Compound & Symmetry & Method & Result \\
\hline
SrOs$_{2}$Si$_{2}$ & I4/mmm & DFT-r2SCAN & ρ 9.56 g/cm3; cohesive energy 6.00 eV/atom; density of states at the Fermi energy 0.434 per eV per atom \\
NaBiTe$_{2}$ & R$\bar{3}$m & DFT-r2SCAN & ρ 6.14 g/cm3; energy relative to the most stable decomposition products -58 meV atom⁻¹ \\
KCu$_{3}$Te$_{2}$ & P6$_{3}$/mmc & DFT-r2SCAN & ρ 4.36 g/cm3; energy relative to the most stable decomposition products 119 meV atom⁻¹; cohesive energy 3.15 eV/atom \\
CaO6 & Ccce & DFT-r2SCAN & ρ 2.65 g/cm3; cohesive energy 3.44 eV/atom \\